First-principles data

At the PBEsol level, ordered AlAs0.5Sb0.5 in P3m1, #156 (remark: doubtful: the gap is so narrow that the bands may be inverted) shows a harmonic mean of the directional hole effective masses of 0.222 m₀. According to r²SCAN, TaTlRa2O6 in Fm-3m, #225 (remark: doubtful) has a harmonic mean of the directional hole effective masses of 0.766 m₀. At the r2SCAN+D3(BJ) level, RaP2O6 in P-31m, #162 (remark: doubtful) shows a harmonic mean of the directional hole effective masses of 2.739 m₀. According to AK13, NaHSe in Amm2, #38 (remark: doubtful) has a harmonic mean of the directional hole effective masses of 1.314 m₀. At the r²SCAN level, Sc4Ba3O9 in R-3, #148 (remark: doubtful: two programs disagree under PBEsol) shows a harmonic mean of the directional hole effective masses of 1.249 m₀. According to PBEsol, AlZnIrTi in F-43m, #216 has a harmonic mean of the directional hole effective masses of 0.657 m₀, a Voigt–Reuss–Hill shear modulus of 51.01 GPa, a polycrystalline Young's modulus (Hill) of 140.1 GPa, an elastic constant C11 of 200.1 GPa and an elastic constant C12 of 176.6 GPa. According to LDA+U, CrW2Se4Te2 in P3m1, #156 (remark: not the ground state; doubtful) has a harmonic mean of the directional hole effective masses of 1.602 m₀. At the PBEsol level, PbLaSOCl in Pm, #6 (remark: doubtful) shows a harmonic mean of the directional hole effective masses of 2.522 m₀. At the PBEsol level, TlK2CsCl4 in P2/m, #10 shows a harmonic mean of the directional hole effective masses of 1.728 m₀, a Voigt–Reuss–Hill shear modulus of 8.41 GPa, a polycrystalline Young's modulus (Hill) of 21.88 GPa, a polycrystalline Poisson's ratio ν (Hill average) of 0.300 and a polycrystalline longitudinal sound velocity of 2.909 km/s. According to r²SCAN, Al3Ir3Zr2HfMg3 in Imm2, #44 (remark: doubtful) has a harmonic mean of the directional hole effective masses of 0.608 m₀. According to r²SCAN, Zn7S2Se3Te2 in R3m has a harmonic mean of the directional hole effective masses of 0.311 m₀. At the r²SCAN level, CsKAgSb in Ama2 (remark: doubtful) shows a harmonic mean of the directional hole effective masses of 1.885 m₀.